{"compound": "h-BN", "space_group": "P63/mmc", "system": "C on B's site next to a vacancy of B, at the measured lattice, charge 0, spin 1, about Cs symmetry, nucleus: B with 3 N at 1.40 to 1.45 Å, 1.4 Å from the atom with the most spin", "method": "r2SCAN on HSE06 geometries", "remark": "not fully relaxed; in a test radical the isotropic part was over 25% off the all-electron value", "a_iso(¹¹B) [MHz]": -7.36, "¹¹B anisotropic hyperfine constant b (A∥ = a + 2b) [MHz]": 3.42}
{"compound": "monoclinic ZrO₂", "system": "antimony replacing zirconium, spin state with total moment 1 μB for defect charge 0 and 0 μB for defect charge -1", "method": "HSE", "remark": "one charge is never the lowest (negative U); such values missed their lab check", "FWHM at 0 K of the luminescence from electron capture by a centre of charge 0 [eV]": 0.58}
{"compound": "zinc-blende GaP", "system": "sulfur–vacancy complex (S_P–V_Ga), charge -1, spin 1/2, about Cs symmetry, nucleus: P with 4 Ga at 2.36 to 2.41 Å, 3.98 Å from the atom with the most spin, mean of 2 alike", "method": "DD-PBE0 on HSE06 geometries", "spin density integrated over the atom's Voronoi cell [electrons]": 0.038}
{"compound": "a-InGaZnO (In:Ga:Zn = 2:3:1)", "system": "O atom (neighbours Ga at 1.81 Å (which has 4 O), Ga at 1.87 Å (4 O), Zn at 1.92 Å (4 O); 2.65 Å from the defect) at an O vacancy (charge 0; the missing O was bonded to 1 In, 2 Ga and 1 Zn; nearest metals In at 1.6 Å, Ga at 1.7 Å, Ga at 2.3 Å, Zn at 2.8 Å and Ga at 3.4 Å)", "method": "HSE06 ΔSCF on r2SCAN geometries", "remark": "not checked against measurements; a learned potential made the glass", "O 1s core-level binding energy shift relative to the O average in the defect-free film [eV]": 0.64}
{"compound": "otherwise clean InP(110)", "system": "reaction CH3* → CH2* + H* (decomposition of an adsorbed fragment; the group's H moves to a surface P atom that is three or more bonds from its site, and its C atom bonds to a surface In atom that is two bonds from its site) at two bonded surface atoms (In-CH3 and P-H), 1.47 nm² cell", "method": "transition-state theory on r2SCAN+rVV10", "remark": "this method missed its lab check on barriers", "base-10 logarithm of the barrier-crossing rate constant in s⁻¹ at 400 °C": -8.0, "base-10 logarithm of the barrier-crossing rate constant in s⁻¹ at 550 °C": -4.2, "base-10 logarithm of the barrier-crossing rate constant in s⁻¹ at 700 °C": -1.7}
{"compound": "amorphous gallium-zinc oxide (1:5 Ga:Zn)", "system": "O atom (bonded to 4 Zn; 2.88 Å from the defect) at interstitial H (charge -1; as H on metal; nearest metals Zn at 1.6 Å, Zn at 1.7 Å, Ga at 3.3 Å, Zn at 3.4 Å and Zn at 3.5 Å)", "method": "r²SCAN", "remark": "such values missed their lab check; a learned potential made the glass; usually not the lowest form at this charge; includes a lasting rearrangement of the glass", "¹⁷O quadrupole coupling constant (C_Q) [MHz]": 2.28, "quadrupolar asymmetry": 0.43}
{"compound": "Ta(110) with 3.3×10¹⁴ F/cm² on its terrace", "system": "etch step *TaF + *F → TaF2(g) (the Ta is an adatom, and takes F from the terrace), simulation cell with a 1.23 nm² cross-section parallel to the surface", "method": "rev-vdW-DF2//r2SCAN+rVV10", "remark": "not checked against measurements; its electronic state is in doubt; the open-shell product is less sure", "ΔE_rxn (to separated products) [eV]": 4.62}
{"compound": "transition state for F diffusion into Si-terminated PtSi(011)", "system": "axes b < a < c, 1.3 F atoms/nm², between its most stable site on the surface and that up to 2.37 Å deep", "method": "rev-vdW-DF2", "remark": "the saddle leads to a state with a displaced host atom", "F vib. freq. (fixed host, lower of 2 modes ⊥ to path) [cm^-1]": 271, "F vib. freq. (fixed host, higher of 2 modes ⊥ to path) [cm^-1]": 418}
{"compound": "alpha-As₂Se₃", "system": "niobium replacing arsenic, 4e position, CN = 3 (Se), average neighbour distance 2.43 Å", "method": "HSE", "ZPL (e⁻ capture at q = +1) [eV]": 1.16, "Franck–Condon relaxation energy on electron trapping by the +1 charge state [eV]": 0.30, "⟨ħω⟩ (e⁻ capture, initial q = +1) [meV]": 19, "classical nonradiative multiphonon (NMP) barrier for electron capture in charge state +1 [eV]": 0.63, "photoluminescence peak energy for radiative recombination of a conduction-band electron with the defect in charge state +1 [eV]": 0.86, "FWHM at 300 K of the luminescence from electron capture by a centre of charge +1 [eV]": 0.30}
{"compound": "β-Si3N4(0001) with 6.0 OH and 6.0 NH per nm²", "system": "etch step (*N)2(*NH)Si(OH) + H2O(g) + H2O(g) → (*N)2Si(OH)2···*NH2 + H2O(g) (H2O adding across the Si-N back bond (to *NH), with a second H2O as the proton's relay), 1.50 nm² cell", "method": "transition-state theory on HSE06-D3(BJ)//r2SCAN+rVV10 with a CCSD(T) cluster correction", "remark": "r2SCAN+rVV10 missed its lab check on barriers; a higher saddle may lie on the way; the surface is metastable, as it has a lower form", "base-10 logarithm of the first-order rate constant in s⁻¹ for reaction of the adsorbed reactant at 25 °C": -39.0, "base-10 logarithm of the first-order rate constant in s⁻¹ for reaction of the adsorbed reactant at 250 °C": -17.3, "base-10 logarithm of the first-order rate constant in s⁻¹ for reaction of the adsorbed reactant at 600 °C": -5.8}
{"compound": "Si dangling bond back-bonded to two O and one Ge near the SiO₂/Ge(001) interface", "system": "1.1 Å into the amorphous SiO2 from interface 2, total charge 0, reaction: Si• + H2 → Si-H + H", "method": "r2SCAN + harmonic transition-state theory", "remark": "one path at one site in one model; the bonds that change differ from those named; the released atom ends up bonded, not free; an end point may not be fully relaxed; only H's modes are counted; no tunnelling; the same calculation in HSE06 missed its lab check", "kr,H/kr,D at 125 °C": 5.4, "kr,H/kr,D at 400 °C": 2.6}
{"compound": "α-cristobalite SiO₂(101) surface with 4.9 single silanol groups per nm²", "system": "C atom (in C5H14OSbSiTe; bonded to 3 H and Si; one of 3 alike) of the adsorbed product of the step O-Sb(OEt)2* + Te(SiMe3)2 → O-Sb(OEt)(Te(SiMe3))* + SiMe3(OEt) (earlier: Sb(OEt)3 binds at O-H and loses OEt as EtOH), at a coverage of 0.61/nm²", "method": "HSE06 ΔSCF on r2SCAN+rVV10 geometries", "remark": "its lab check passed, but had no case like this; the product may have lower forms; less sure, as electrons probably drifted into a level that the hole pulls down", "C 1s binding energy (referenced to the vacuum level of the adsorbate-free surface, calibrated to one measured line) [eV]": 289.77}
{"compound": "RuSi", "space_group": "Pm3̄m", "system": "Cd dissolved, chemical potentials bounded by the elemental phases or spontaneous vacancy formation, competing compounds not considered", "method": "PBEsol on r2SCAN geometries", "remark": "not checked against measurements; this route is in doubt", "activation energy for interstitial diffusion at equilibrium under Ru-rich conditions, referenced to the most stable site [eV]": 9.48, "activation energy for interstitial diffusion at equilibrium under Si-rich conditions, referenced to the most stable site [eV]": 8.56}
{"compound": "CdTe", "space_group": "F4̄3m", "system": "under negative hydrostatic pressure", "method": "r²SCAN", "d(Cd–Te) of the most stretched bond at mean linear strain ε = 10% [Å]": 3.122}
{"compound": "SiH₃SiH₂ adsorbate on tetragonal MoSi₂(112) (Si termination) precovered with CO at 9.7 nm⁻²", "system": "1.24 nm² of surface per periodic cell", "method": "rev-vdW-DF2", "remark": "the surface itself rearranges; the layer rearranges into a lower form than its reference; an adsorbed state may be short-lived; the layer has a lower arrangement that the search missed; may include a further rebuilding of the surface", "net atoms-in-molecules (AIM) charge of the adsorbate [e]": 0.30, "change in surface work function after adsorption [eV]": 0.18, "wavenumber of the stiffest harmonic adsorbate mode [cm^-1]": 2199}
{"compound": "antipolar o-ZrO₂ (Pbca) with uncompensated V_O on 1.56% of O sites", "system": "coherent with the polar phase's (111) plane at -2% biaxial strain, in its own energetically preferred orientation, Zr₃₂O₆₃ simulation cell", "method": "r²SCAN", "remark": "not checked against measurements", "computed VBM–CBM gap (counting any defect levels) [eV]": 1.73}